Computed values

NH$_{2}$/H-terminated GaN(10$\bar{1}$0) (NH$_{2}$ on every top Ga, H on every top N) with 6.1 HF nm⁻² adsorbed, 0.99 nm² surface cell; r2SCAN+rVV10; number of broken back bonds in the cell 0
a rearranged form of bare β-Si3N4(0001), after adsorbing 2.7 Cl per nm², 1.50 nm² cell; r2SCAN+rVV10 (remark: a rebuilt layer, which a real surface needn't reach); number of broken back bonds in the cell 11
Cl adsorbed on clean Rh(111), coverage 4.0 nm⁻², 0.75 nm² surface cell; r2SCAN+rVV10 (remark: r2SCAN+rVV10's magnetism here may be an artefact); number of broken back bonds in the cell 0
α-MoO$_{3}$(010) (initially bare) at a coverage of 7.0 HCl/nm², 1.29 nm² surface cell; r2SCAN+rVV10 (remark: a rebuilt layer, which a real surface needn't reach; the slab may be too thin); number of broken back bonds in the cell 8
initially bare Cu(100), after adsorbing 11.8 F per nm², 1.01 nm² cell; r2SCAN+rVV10 (remark: a rebuilt layer, which a real surface needn't reach); number of broken back bonds in the cell 4
SrO-terminated (001) surface of tetragonal SrTiO$_{3}$, bare before adsorbing 0.8 HF per nm², 1.21 nm² surface cell; r2SCAN+rVV10; number of broken back bonds in the cell 0
H adsorbed on clean Au(100), coverage 3.0 nm⁻², 1.34 nm² surface cell; r2SCAN+rVV10; number of broken back bonds in the cell 0
C54-TiSi$_{2}$(001), restructured from the clean surface, after adsorbing 15.3 Br per nm², 1.57 nm² surface cell; r2SCAN+rVV10 (remark: a lower structure may exist; a rebuilt layer, which a real surface needn't reach; r2SCAN+rVV10's magnetism here may be an artefact); number of broken back bonds in the cell 52
diamond(111), with one H on each top C atom, after adsorbing 2.3 O per nm², 0.88 nm² surface cell; r2SCAN+rVV10; number of broken back bonds in the cell 0
fluorinated anatase TiO2(101), with 5.2 terminal F and 5.2 bridging F per nm², after adsorbing 5.2 HF per nm², 1.16 nm² surface cell; r2SCAN+rVV10 (remark: a rebuilt layer, which a real surface needn't reach); number of broken back bonds in the cell 30
H adsorbed on clean Mo(100), coverage 5.1 nm⁻², 0.79 nm² surface cell; r2SCAN+rVV10 (remark: a rebuilt layer, which a real surface needn't reach; r2SCAN+rVV10's magnetism here may be an artefact); number of broken back bonds in the cell 1
Si$_{0.5}$Ge$_{0.5}$(100) with 6.5 O atoms per nm² adsorbed onto its 2×1 phase of doubly H-occupied dimers (one H on each atom), 1.23 nm² surface cell; r2SCAN+rVV10 (remark: a rebuilt layer, which a real surface needn't reach; one random arrangement of the alloy); number of broken back bonds in the cell 13